{"formula": "Rb2SrCr2O8", "sg": "R-3m", "xc": "PET-OMAD-S (machine-learned potential)", "elastic tensor component C44 [GPa]": 15.11, "ω_max(Γ) of the simulation cell [1/cm]": 955.8, "Poisson's ratio νH in the Hill approximation": 0.341, "polycrystalline longitudinal sound velocity [km s⁻¹]": 3.676, "transverse acoustic velocity vT in polycrystalline form [km s⁻¹]": 1.807, "θD from the mean sound velocity [K]": 241.1}
{"formula": "RuIr", "sg": "P-6m2, #187", "case": "(11-20) facet, 4.1 Å thin film", "xc": "r²SCAN+SOC", "remark": "doubtful: it includes the strain energy of another functional's geometry", "E_surf [J m-2]": 3.24}
{"formula": "Mg5Sb", "sg": "Cmmm", "case": "(100) surface, 4.4 Å film", "xc": "r²SCAN", "work function [eV]": 3.88}
{"formula": "HfZrS2Te2", "sg": "Cm, #8", "case": "atomically thin sheet, thickness 1 layer", "xc": "r²SCAN+D3(BJ)-ATM+SOC", "ionization energy [eV]": 5.05}
{"formula": "BaCaPb", "sg": "P4/nmm, #129", "case": "(101) facet, 8.9 Å thin film", "xc": "r²SCAN+rVV10", "E_surf [J m-2]": 0.91}
{"formula": "Sr2Sb", "sg": "I4/mmm", "case": "(100) surface, 7.4 Å film", "xc": "r²SCAN", "average nearest-neighbor distance [Å]": 3.385, "film thickness measured between the outermost atomic centers [Å]": 6.341, "min. internuclear distance [Å]": 3.213}
{"formula": "HfAsO4F", "sg": "C2/m, #12", "xc": "B3LYP", "calculated largest energy gap near the Fermi level [eV]": 7.065, "calculated HOMO-LUMO gap [eV]": 7.065}
{"formula": "Ca3Mg7Zn2", "sg": "R-3m, #166", "xc": "GGA-PBEsol", "DOS within ~0.4 eV of EF [states/eV per atom]": 0.603}
{"formula": "MgScCu2Ga2", "sg": "P-3m1, #164", "case": "(11-20) facet, 8.5 Å thin film", "xc": "r²SCAN", "E_surf [J m-2]": 1.44}
{"formula": "Ni4Al", "sg": "Imma, #74", "case": "(001) facet, 5.9 Å thin film", "xc": "optPBE-vdW", "magnetic moment [Bohr magnetons per atom]": 0.22}
{"formula": "MgYAlGe2", "sg": "P3m1, #156", "case": "substitutional lithium impurity at the magnesium site (LiMg), 25% Li-doped", "xc": "TM", "DOS within ~0.4 eV of EF [states/eV per atom]": 0.221}
{"formula": "SnGe2", "sg": "I41/amd, #141", "xc": "HSE", "calculated energy band gap [eV]": 0.00}
{"formula": "MgAl2Se4", "case": "Ge substituting for Al in a sheet, 1 in 8", "xc": "HISS", "remark": "doubtful", "work function [eV]": 4.71}
{"formula": "ZrSn4S2Se8", "sg": "P3m1", "xc": "HSEsol+SOC", "calculated largest energy gap near the Fermi level [eV]": 1.069, "calculated HOMO-LUMO gap [eV]": 1.069}
{"formula": "SrMnSb2", "sg": "P4/nmm, #129", "case": "(100) facet, 8.7 Å thin film", "xc": "BLYP", "remark": "not the ground state; doubtful: it includes the strain energy of another functional's geometry", "E_surf [J m-2]": 0.47}
{"formula": "AuAg4Al", "sg": "Cmmm, #65", "case": "(010) facet, 12.5 Å thin film", "xc": "HSE03", "work function [eV]": 4.24}
{"formula": "GeSbTe3", "sg": "R3m, #160", "case": "atomically thin sheet, 2 ML", "xc": "r²SCAN+rVV10", "cleaving energy [J m-2]": 0.38}
{"formula": "SrCaMo2O8", "sg": "I-4", "xc": "TASK", "remark": "doubtful", "hole conductivity effective mass (directional harmonic mean) [m_0]": 2.752}
{"formula": "MnAu8Cu2", "sg": "C2/m, #12", "case": "(001) facet, 12.1 Å thin film", "xc": "AM05", "DOS within ~0.2 eV of EF [states/eV per atom]": 0.335, "spin polarization P close to the Fermi level [%]": -7.81, "maximum spin magnetic moment on a single atom [Bohr magnetons]": 3.968}
{"formula": "RbKSe5", "sg": "Cm, #8", "case": "neutral vacant potassium site (VK), 28-atom host supercell", "xc": "r²SCAN", "average outward displacement of the defect's nearest neighbors [Å]": 0.048, "largest atomic shift in the host crystal [Å]": 0.285}
{"formula": "La2Ir4GeAs3", "sg": "P-4m2, #115", "case": "substitutional tin impurity at the germanium site (SnGe), 1-in-4 replacement", "xc": "r²SCAN", "cell length a [Å]": 4.287, "c [Å]": 10.23, "avg. dopant–NN distance (4 neighbors) [Å]": 2.580, "per-atom volume change ΔV/V0 [%]": 0.975}
{"formula": "Ta2MoAlN2", "sg": "P4/nmm, #129", "case": "neutral vacant aluminum site (VAl), 48-atom host supercell", "xc": "r²SCAN", "DOS within ~0.4 eV of EF [states/eV per atom]": 0.266}
{"formula": "RuZn3", "sg": "I4/mmm", "case": "(100) surface, 3.7 Å film", "xc": "PBEsol+DMFT", "largest persistent d-electron local moment in the paramagnet [Bohr magnetons]": 0.233, "instantaneous d-shell moment (maximum over sites) [Bohr magnetons]": 1.311, "mass enhancement m*/m": 1.243}
{"formula": "Co2NiAl", "sg": "R3m, #160", "case": "substitutional ruthenium impurity at the cobalt site (RuCo) (next to 9 Co and 3 Ni), 25% Ru-doped", "xc": "GGA-PBEsol", "DOS within ~0.4 eV of EF [states/eV per atom]": 1.081, "spin polarization P close to the Fermi level [%]": -22.68, "net spin magnetisation per cell [Bohr magnetons]": 3.545, "maximum spin magnetic moment on a single atom [Bohr magnetons]": 1.434}